{"formula": "bare W(110)", "case": "reaction [C4H9S]* + HfCl4 → Cl* + [C4H9S]HfCl3 at a full inhibitor layer of butanethiol (bound by BuSH → C4H9S* + ½ H2; 6.1 per nm²), 1.48 nm² cell", "xc": "optB88-vdW//r2SCAN+rVV10", "remark": "not checked against measurements; the top may be a constrained point on the way into the layer", "transition-state energy (relative to the separated reactants) [eV]": 3.80}
{"formula": "clean (0001) facet of Ru", "case": "reaction Hf(NMe2)4 → C8H23HfN4* + H* (by C-H scission; Hf(NMe2)4 = tetrakis(dimethylamido)hafnium) at a full inhibitor layer of phenol (bound by phenol → C6H5O* + ½ H2; 2.5 per nm²), less one molecule per cell,, 1.57 nm² cell", "xc": "rev-vdW-DF2//r2SCAN+rVV10", "remark": "not checked against measurements; an unconfirmed saddle", "transition-state energy (relative to the separated reactants) [eV]": -0.31, "activation barrier (from the adsorbed state) [eV]": 0.60, "shift of the transition-state energy by the inhibitor (inhibited less uninhibited surface, each at its best site) [eV]": 2.52}
{"formula": "TiN (100), bare", "case": "reaction MoO2(acac)2 → C10H13MoO6* + H* (by C-H scission, on the surface's metal atoms; MoO2(acac)2 = bis(acetylacetonato)dioxomolybdenum) at a full inhibitor layer of aniline (bound by aniline → C6H6N* + ½ H2; 4.5 per nm²), 1.78 nm² cell", "xc": "optB88-vdW//r2SCAN+rVV10", "remark": "not checked against measurements; from a constrained structure, not a true saddle; its electronic state is in doubt", "transition-state energy (relative to the separated reactants) [eV]": 2.68, "activation barrier (from the adsorbed state) [eV]": 3.54, "shift of the transition-state energy by the inhibitor (inhibited less uninhibited surface, each at its best site) [eV]": 6.51}
{"formula": "amorphous SiO2 with 4.1 OH per nm²", "case": "reaction [C7H5O2]* + MoO2Cl2 → Cl* + [C7H5O2]MoO2Cl at a full inhibitor layer of benzoic acid (bound by PhCOOH + OH* → C7H5O2* + H2O; 3.4 per nm²), 1.45 nm² cell", "xc": "optB88-vdW//r2SCAN+rVV10", "remark": "not checked against measurements; a higher saddle may lie on the way; from a constrained structure, not a true saddle; one patch of a glass that a learned potential made; the slab has a lower form", "transition-state energy (relative to the separated reactants) [eV]": 0.96, "activation barrier (from the adsorbed state) [eV]": 1.54}